Calculated properties

Q: What does r²SCAN+D3(BJ) give for Cu2TeBr6 in R-3 (+2.4% uniaxial strain along [1-100])?
A: The lowest optical phonon at the zone centre (negative if imaginary) is 44.42 cm⁻¹.

Q: What does r²SCAN give for GaAl6As7 in R3m?
A: The lowest optical phonon at the zone centre (negative if imaginary) is 40.45 cm⁻¹, the mean lattice thermal conductivity at 300 K is 52.04 W/(m K), the lattice thermal conductivity across the c axis at 300 K is 59.20 W/(m K), the lattice thermal conductivity along the c axis at 300 K is 37.73 W/(m K) and the mean lattice thermal conductivity at 300 K with a single isotope of each element is 52.40 W/(m K).

Q: What does r²SCAN give for Hf3TaP4 in P3m1?
A: The lowest optical phonon at the zone centre (negative if imaginary) is 82.91 cm⁻¹.

Task: estimate the PBEsol result for Mo3Cu in P2/m.
Answer: lowest optical phonon at the zone centre (negative if imaginary) 55.53 cm⁻¹

Task: estimate the rVV10 result for NbSn2PtSe8 in P2/m (lattice parameters set to NbSn2PtS8 values).
Answer: lowest optical phonon at the zone centre (negative if imaginary) -107.8 cm⁻¹

Q: What does HSE06 give for chalcopyrite CdSiAs2 in I-42d (+2% (100) biaxial strain)?
A: The lowest optical phonon at the zone centre (negative if imaginary) is 53.58 cm⁻¹.

Task: estimate the PBEsol result for CuGaAl2 in Cmcm.
Answer: lowest optical phonon at the zone centre (negative if imaginary) 71.66 cm⁻¹, electron-phonon coupling constant λ 0.663 and electrons' mean free path at 300 K 8.424 nm

Q: What does r²SCAN give for BSiPN4 in R3 (+1.5% (10-10) biaxial strain)?
A: The lowest optical phonon at the zone centre (negative if imaginary) is 220.8 cm⁻¹, the mean electronic relative permittivity is 3.577 and the long-wavelength refractive index (mean over directions) is 1.891.